Simulation summary

With rVV10, we obtain for ReMoTiS₆ (space group Cm, monoclinic) (at 3 GPa) a lowest zone-centre optic mode frequency (negative when imaginary) of 113.5 cm^-1.

Calculations on TiSi2-type TiGe₂ with DFT-PBEsol yield a lowest zone-centre optic mode frequency (negative when imaginary) of 95.91 cm^-1.

Calculations on ordered Ge₀.₅Si₀.₅C (space group P6̄m2, hexagonal) (+1.5% uniaxial strain along [1-100]) with r2SCAN+D3(BJ) yield a lowest zone-centre optic mode frequency (negative when imaginary) of 40.11 cm^-1, a direction-averaged lattice contribution to the thermal conductivity at room temperature of 68.29 W/(m K), a κL perpendicular to c at room temperature of 101.3 W/(m K) and an average κL at room temperature (isotopically pure) of 72.58 W/(m K).

Calculations on Ag2InSnSb2 (space group R3m) with PET-OMat-S (machine-learned potential) yield a lowest zone-centre optic mode frequency (negative when imaginary) of 26.60 cm^-1.